DFT results

Q: What does DFT (PBEsol) give for the (110) surface of ThSe (Pm-3m) (15.3 Å film)?
A: The vacuum work function is 2.68 eV.

Q: What does r²SCAN+D3(BJ) give for the Y6Au5Sn(010) surface (Cmmm) (7.6 Å film)?
A: The vacuum work function is 3.34 eV.

Q: What does HISS give for neutral antisite Se on the S sublattice (site 3 of 5) in Pb7S5SeTe (Cm) (42-atom cell)?
A: The theoretical widest band gap in the vicinity of the Fermi level is 0.969 eV and the theoretical gap between the highest occupied and lowest unoccupied levels is 0.969 eV.

Q: What does DFT (PBEsol) give for Pt2Te3 (C2/m)?
A: The theoretical electronic band gap is 0.00 eV.